Computed values

CsAg$_5$Te$_3$ (space group P4$_2$/mnm)
functional: RPBE
energy of formation: -0.31 eV per atom